Within r²SCAN, In2O3 in the Ia-3 structure with 1.56% substitution of In by Tl (4.8×10²⁰ cm⁻³) (periodic array of neutral dopants, site beside 6 O, at the undoped r2SCAN lattice, a competing form, moved to the site beside 6 O, site symmetry -3) (remark: not checked against measurements) is found to have an energy relative to the preferred form with site symmetry 2 of 0.06 eV, a mean nearest-neighbor distance of Tl of 2.261 Å and a displacement of Tl from the lattice site of 0.00 Å.